DFT results

cubic K3Sb (Fm-3m), neutral K vacancy (next to 8 K), 32-atom cell, K-rich | PET-OMat-S (machine-learned potential) | energy of formation 0.01 eV
Ba2HfNbO6 (P4/mmm), neutral O interstitial, vs. pure elements, 30 atoms/cell | DFT-LDA (remark: doubtful: it includes the strain energy of another functional's geometry) | energy of formation -2.15 eV
MgIn2 (C2/m), neutral antisite Mg on the In sublattice, 27-atom simulation cell, In-rich chemical potentials | DFT-LDA (remark: doubtful: it includes the strain energy of another functional's geometry) | energy of formation 0.15 eV
BiSb3Se3Te3 (Cm), neutral Te vacancy (site 3 of 3), 30-atom cell, from the pure elements | DFT-LDA (remark: doubtful: it includes the strain energy of another functional's geometry) | energy of formation 1.65 eV
YAl2N3 (P-3m1), neutral Y vacancy defect, vs. pure elements, 24 atoms/cell | DFT (PBE) | energy of formation 6.12 eV
HfTi2N3 (P-3m1), neutral Ti vacancy, 24-atom cell, from the pure elements | PET-OMat-S (machine-learned potential) | energy of formation 3.03 eV
TaMo2ReS8 (Pmm2), neutral Re interstitial, vs. pure elements, 24 atoms/cell | DFT (r2SCAN) (remark: doubtful: it includes the strain energy of another functional's geometry) | energy of formation 4.54 eV
Y3Ti3Al2C2 (P4mm), neutral Al vacancy defect (8-fold site), vs. pure elements, 30 atoms/cell | vdW-DF (remark: doubtful: it includes the strain energy of another functional's geometry) | energy of formation 3.14 eV